Be_C in 4H-SiC [#186] (4H polytype, charge -1, spin 1/2, on the quasi-cubic site of C, about Cs symmetry, nucleus: C with 4 Si at 1.86 to 1.90 Å, 3.19 Å from the atom with the most spin, mean of 2 alike) was studied in HSE06, where its ¹³C Fermi contact term a equals 3.20 MHz, its ¹³C anisotropic hyperfine parameter b (A∥ = a + 2b) equals 1.80 MHz, its integrated spin magnetization in the atom's Voronoi volume equals 0.013 electrons, its l = 0 projected spin population in the atom's PAW sphere equals 0.001 electrons and its atomic p spin population ρp (PAW sphere) equals 0.007 electrons.